HSE06+D3 predicts that AuPS2 in Cm (+1.6% [001] uniaxial strain) (remark: without LO-TO splitting) has a maximum zone-center phonon frequency (no LO-TO splitting) of 694 1/cm. AM05 predicts that Ti2Cd in I4/mmm has a theoretical bandgap energy of 0.00 eV. rev-vdW-DF2 predicts that ScGa2Al2N5 in R3m (+0.5% biaxial strain in the (0001) plane) has a theoretical bandgap energy of 2.55 eV. HSE12s predicts that Hf5Cr in Cmmm (remark: without LO-TO splitting) has a maximum zone-center phonon frequency (no LO-TO splitting) of 283 1/cm. DFT-r2SCAN gives Ba2Sr2AsSbI2 in P2/m an E_form of -1.72 eV atom⁻¹. r2SCANh gives Rb2NaTiOF5 in I4mm a theoretical bandgap energy of 5.57 eV. rVV10 gives Zr2PbGeS6Se2 in Cm a hole conductivity effective mass (directional harmonic mean) of 0.471 m_0, a shear modulus (VRH average) of 16.25 GPa, an E_VRH of 40.69 GPa, a highest zone-center phonon frequency of the computed cell of 493.1 1/cm and a Poisson's ratio from the Hill-averaged bulk and shear moduli of 0.252. DFT-PBEsol gives Sr2AuP in R-3m a shear modulus (VRH average) of 18.86 GPa, an E_VRH of 47.98 GPa, an elastic stiffness constant C11 of 69.13 GPa, an elastic stiffness constant C12 of 21.75 GPa and an elastic stiffness constant C13 of 28.25 GPa. WC gives Ba2SrW2O9 in R-3m (remark: doubtful: it includes the strain energy of another functional's geometry) a ΔE_mix vs. R-3m Ba3W2O9 and R-3m Sr3W2O9 of -5.593 meV/atom. DFT-HSE06 predicts that AuBiOTe in Cmme (under 1.5 GPa pressure) has an atomic volume of 21.3 Å³ per atom. DFT-r2SCAN gives CaYPdAg in F-43m an electronic DOS in a window of about ±0.2 eV centered on the Fermi energy of 0.601 states/eV per atom, an average vF of 6.698 10⁵ m/s, a ħω_p (directional average) of 5.832 eV and a direction-averaged ρλ of 10.36 10⁻¹⁶ Ω m². DFT-PBEsol gives V3GeS8 in Immm an E_form of -0.64 eV atom⁻¹. r2SCAN+rVV10 gives TiPt2Se4Te2 in P-3m1 an electronic DOS in a window of about ±0.2 eV centered on the Fermi energy of 0.295 states/eV per atom, a spin polarization around the Fermi energy of 62.81 % and a largest local spin magnetic moment μ_spin of 0.266 μ_B. OFR2 predicts that ilmenite-type MgGeO3 in R-3 ((10-10) plane strained biaxially by +1.5%) has an E(ε) − E(0) of 4.237 meV/atom and an average in-plane stress (σxx + σyy)/2 (tensile > 0) of 4.881 GPa. DFT-r2SCAN gives Tl2ZrF6 in P-3m1 (under 2.5 GPa pressure) a theoretical bandgap energy of 5.27 eV. DFT-r2SCAN gives Cs3Rb3H3BrCl2 in Cm a static dielectric constant of 6.6. DFT-r2SCAN predicts that TaNbPd3 in Cmcm has an atomic volume of 15.9 Å³ per atom. DFT-PBEsol gives RbYIn2I6 in R3 (remark: doubtful) an average electron effective mass of 1.76 m_0. DFT-r2SCAN gives LiAuS in Cmme a highest zone-center phonon frequency of the computed cell of 379.3 1/cm. DFT-PBEsol gives SrMgZnGa2 in I-4m2 an elastic stiffness constant C33 of 90.32 GPa, an elastic stiffness constant C44 of 39.85 GPa, a ħω_p (directional average) of 5.418 eV, an ωp (basal plane) of 4.879 eV, a c-axis Drude plasma frequency of 6.361 eV and a direction-averaged ρλ of 14.03 10⁻¹⁶ Ω m². SevenNet-0 (machine-learned potential) gives BaPdBiO6 in P312 a shear modulus (VRH average) of 28.98 GPa, an E_VRH of 77.35 GPa, an elastic stiffness constant C11 of 138.5 GPa, an elastic stiffness constant C12 of 79.22 GPa, an elastic stiffness constant C13 of 49.93 GPa and an elastic stiffness constant C33 of 92.84 GPa. DFT-PBEsol predicts that Nb7Mo in P4/mmm (remark: without LO-TO splitting) has a maximum zone-center phonon frequency (no LO-TO splitting) of 232 1/cm. DD-RSH-CAM predicts that BaCa2Br6 in P-31m (+1.2% [0001] uniaxial strain) has a theoretical Eg^dir of 7.658 eV. r2SCAN+rVV10 predicts that AlSiTe in R-3m has a ρ of 3.727 g/cc, an avg. NN distance rNN of 2.498 Å, a lattice parameter a of 3.995 Å, a c-axis lattice parameter of 35.34 Å and an average distance from the Te site to its 3 nearest neighbors of 2.644 Å.